At the DFT (r2SCAN) level, KNbF3 [Pm-3m] shows a computed direct band gap of 0.83 eV.